DFT results

[rev-vdW-DF2] reaction Ru(dmpd)* + O* → Ru* + CH3C(CH2)CHC(CH2)(CH3)O* on Ru(10-15), dmpd: 2,4-dimethylpentadienyl (remark: this method puts whole depositions too far uphill): reaction energy relative to isolated adsorbed species, without coadsorbate interactions = 1.58 eV
[RPBE//rev-vdW-DF2] elementary step CH₃C(CH₂)N* + * → CH₃C(CH)N* + H* on Mo(110) (remark: not checked against measurements): reaction energy relative to isolated adsorbed species, without coadsorbate interactions = -0.39 eV